Calculated properties

We ran harmonic transition-state theory on optB88-vdW//rev-vdW-DF2 on the reaction MoO2Br2* → MoOBr2* + O* on Mo(110) (remark: the same calculation in rev-vdW-DF2 missed its lab check on barriers; it probably has a faster way to split; further bonds break past the saddle) and found that its log₁₀ of the forward rate constant kf (s⁻¹) at 200 °C is 9.0, its log₁₀ of the forward rate constant kf (s⁻¹) at 300 °C is 9.6, its log₁₀ of the forward rate constant kf (s⁻¹) at 400 °C is 10.1, its log10 kb (s⁻¹ per site, unit coverages) at 300 °C is 8.2 and its log₁₀ of the surface reaction probability per collision from the gas phase at 300 °C is 0.0. When F on O's site in amorphous InGaZnO4 (cooled at 270 K/ps) (at an O site originally bonded to Ga at 1.84 Å, Zn at 1.98 Å, Zn at 2.15 Å, In at 2.20 Å) is calculated with HISS (remark: a learned potential made the glass; not checked against measurements; one site in one model), the ΔE_rxn of O vacancy filling (½F2 reference, charge 0 → +1, EF = EC, negative when favored) is -4.22 eV and the ΔE_rxn of O vacancy filling (½F2 reference, charge +2 → +1, EF = EC, negative when favored) is -5.89 eV. We ran rev-vdW-DF2//r2SCAN+rVV10 on RuCp2 adsorbed on hydroxylated β-Ga2O3(010), with 5.8 terminal OH and 5.8 bridging OH per nm² (coverage 0.73 per nm², intact) (remark: not checked against measurements) and found that its E_ads (negative for stable adsorption) is -0.71 eV. We ran ωB97M-V//ωB97X-D3(BJ) on the H-loss channel forming SiH(SiH3)2⁻ in DEA to gaseous Si3H8 (remark: not checked against measurements) and found that its thermochemical onset at 0 K is 1.45 eV. We ran ωB97M-V//PBE0-D3(BJ) on the gas-phase reaction HfFCl3 → HfCl3 + F (remark: not checked against measurements) and found that its enthalpy of bond dissociation at 298 K is 657.9 kJ/mol, its reaction Gibbs free energy at 298 K and 1 bar is 618 kJ/mol, its reaction Gibbs free energy at 500 K and 1 bar is 591 kJ/mol and its reaction Gibbs free energy at 700 K and 1 bar is 564 kJ/mol. We ran HSE06 on a Si dangling bond (backed by three O) near the interface of SiO2 on Si0.5Ge0.5(001) strained to Si (3.6 Å into the amorphous SiO2 from interface 2, total charge 0, reaction: Si• + HF → Si-F + H) (remark: one path at one site in one model; the released atom ends up bonded, not free; not checked against measurements) and found that its ΔEIS vs. DB⁰ + HF(g) is -0.32 eV, its transition-state energy relative to the isolated neutral dangling bond and gas-phase HF is 0.77 eV and its reaction energy at infinite separation of reactants and products is -0.99 eV. When the gas-phase dissociative electron attachment e⁻ + TaCl3(OEt) → TaCl3⁻ + OEt is calculated with ωB97M-V//ωB97X-D3(BJ) (remark: not checked against measurements; a ground state's spin is unsure; a structure keeps a stray imaginary mode), the thermochemical onset at 0 K is 3.15 eV. When a-SiO2/a-InGaZnO4 interface with a nearby oxygen vacancy (0.7 Å into the amorphous InGaZnO4 from interface 2) is calculated with TASK (remark: one site in one model; shallow levels aren't counted; a lower structure may be missing), the equilibrium charge state over the entire bandgap of amorphous InGaZnO4 is 2 e.